MnFe$_2$Pd$_2$Ni$_7$ (space group P4mm) by GGA-PBEsol -> N(E) within ~0.4 eV of E$_F$ 0.808 states/eV per atom, spin polarization around the Fermi energy -41.48 %, max. atomic spin moment m$_s$ 3.449 μ_B
La$_2$LuAlO$_6$ (space group R$\bar{3}$), biaxially strained by -2.25% in the (0001) plane by GGA-PBE -> calculated energy gap 4.44 eV
orthorhombic TiNiSi, biaxially strained by -1.5% in the (010) plane by SevenNet-l3i5 (machine-learned potential) -> E$_{strain}$ 3.517 meV atom⁻¹, mean in-plane stress (negative in compression) -2.929 GPa
SiC$_4$ (space group R3m), biaxially strained by -2% in the (0001) plane by GFN1-xTB (tight binding) -> average volume per atom 7.4 Å^3/atom
Ge$_7$Si$_5$ (space group P3m1), biaxially strained by -1.5% in the (10$\bar{1}$0) plane by GFN1-xTB (tight binding) -> E$_{strain}$ 4.753 meV atom⁻¹, mean in-plane stress (negative in compression) -2.176 GPa
Sc2S2Se (space group P-3m1) by HSE06 hybrid DFT -> calculated energy gap 1.82 eV
GeBi2Se2Te2, sheet by DFT-LDA (remark: doubtful) -> electron affinity χ 4.68 eV
BeAl$_2$S$_4$, 2D form by HSE06@PBE -> calculated E$_g$^dir 3.037 eV
fluorite-type CoSi$_2$ (space group Fm$\bar{3}$m) by WC -> N(E) within ~0.2 eV of E$_F$ 0.339 states/eV per atom, mean magnitude of the group velocity on the Fermi surface 7.522 10⁵ m/s
FePtNi$_4$ (space group P3m1), biaxially strained by +1% in the (0001) plane by GGA-PBEsol -> N(E) within ~0.2 eV of E$_F$ 1.443 states/eV per atom, spin polarization around the Fermi energy -73.92 %, max. atomic spin moment m$_s$ 2.541 μ_B, E$_{strain}$ 3.174 meV atom⁻¹, mean in-plane stress (negative in compression) 4.059 GPa
InScAl$_2$O$_6$ (space group Cm) by r2SCAN meta-GGA -> conduction-band effective mass 0.41 mₑ
WNb3C2N2 (space group Pm) by MACE-MPA-0 (machine-learned potential) -> Voigt–Reuss–Hill shear modulus 121.5 GPa, Hill-averaged Young's modulus 325.5 GPa, Poisson's ratio (Voigt–Reuss–Hill average) 0.339, polycrystalline P-wave velocity 7.164 km s⁻¹, aggregate shear-wave velocity V$_S$ 3.534 km s⁻¹, Debye characteristic temperature from elastic data 531.5 K
PbSi$_3$C$_2$Ge$_2$ (space group Pmm2) by GGA-PBEsol -> mass density 5.376 g/cc, average nearest-neighbour interatomic distance 2.079 Å, lattice parameter a 3.118 Å, unit-cell parameter b 3.318 Å, unit-cell parameter c 13.76 Å, average of the 2 shortest interatomic distances from the Pb site 2.392 Å
SnHfO$_4$ (space group Cmmm) by MACE-MPA-0 (machine-learned potential) -> average volume per atom 12.7 Å^3/atom
ordered Hf$_{0.5}$Ti$_{0.5}$O$_2$ (space group I$\bar{4}$m2), under 5 GPa pressure by DFT-LDA -> average volume per atom 12.0 Å^3/atom
InGa$_4$AlN$_6$ (space group Cm), biaxially strained by +2% in the (010) plane by PET-OMat-S (machine-learned potential) -> E$_{strain}$ 10.42 meV atom⁻¹, mean in-plane stress (negative in compression) 6.635 GPa
InP (space group P4/mmm) by PBEsol+D3(BJ) (remark: doubtful) -> N(E) within ~0.2 eV of E$_F$ 0.474 states/eV per atom, mean magnitude of the group velocity on the Fermi surface 10.72 10⁵ m/s
Na$_6$ZnCd$_2$ (space group C2/m) by GGA-PBEsol -> mass density 2.801 g/cc, average nearest-neighbour interatomic distance 2.984 Å, lattice parameter a 9.369 Å, unit-cell parameter b 5.382 Å, unit-cell parameter c 10.53 Å, β angle of the conventional unit cell 106.9 degrees
Fe3CoMnNi (space group P4mm) by GGA-PBE (remark: doubtful) -> N(E) within ~0.2 eV of E$_F$ 1.115 states/eV per atom, spin polarization around the Fermi energy 9.96 %, max. atomic spin moment m$_s$ 2.224 μ_B
MgAg$_2$In (space group Fm$\bar{3}$m), uniaxially strained by -4.5% along [111] by DFT-LDA (remark: doubtful: the k-mesh, or the interpolation on it, may be too coarse) -> N(E) within ~0.2 eV of E$_F$ 0.221 states/eV per atom, mean magnitude of the group velocity on the Fermi surface 13.19 10⁵ m/s
Ga$_4$Al$_2$P$_3$Sb$_3$ (space group Pmm2) by HSE06 hybrid DFT (remark: doubtful: the step to a band edge, which was taken from another method's bands, may not hold here) -> calculated energy gap 0.94 eV
HfTaMoC$_3$ (space group P$\bar{3}$m1), uniaxially strained by -0.75% along [11$\bar{2}$0] by r2SCAN meta-GGA -> average volume per atom 11.2 Å^3/atom
FeSeS (space group Pmn2$_1$), +2.4% (100) biaxial strain, out-of-plane dimension fixed by HSE06 hybrid DFT -> calculated E$_g$^dir 2.011 eV
ordered ReS0.25Se0.25Te1.5 (space group P3m1) by DFT-LDA (remark: doubtful: it includes the strain energy of another functional's geometry) -> ΔH$_f$ 0.11 eV per atom
Sr2VTaO6 (space group P4/mmm) by PET-OMat-S (machine-learned potential) -> average volume per atom 13.0 Å^3/atom
ZnCdSeTe (space group Pmm2), -1% uniaxial strain along [010] by GLLB-SC -> directionally averaged hole effective mass (harmonic mean) 0.227 mₑ
TaNbVSi$_6$ (space group P2) by SevenNet-l3i5 (machine-learned potential) -> average volume per atom 14.2 Å^3/atom
WAg (space group Cmmm) by rVV10 -> calculated energy gap 0.00 eV
B$_2$NP (space group P3m1), uniaxially strained by -1% along [1$\bar{1}$00] by DFT-LDA -> average volume per atom 8.5 Å^3/atom
Co-monticellite (CaCoSiO$_4$) by PBE+U -> max. atomic spin moment m$_s$ 2.730 μ_B
Hg$_2$BiBr (space group P3m1) by PET-OMAD-S (machine-learned potential) -> elastic stiffness coefficient c$_{11}$ 30.87 GPa, elastic stiffness coefficient c$_{12}$ 32.47 GPa, elastic stiffness coefficient c$_{13}$ 38.02 GPa, elastic stiffness coefficient c$_{33}$ 72.83 GPa, elastic stiffness coefficient c$_{44}$ 3.29 GPa
ordered AgAl$_{0.5}$Ga$_{0.5}$Te$_2$ (space group I$\bar{4}$) by DFT-LDA -> ΔH$_f$ -0.27 eV per atom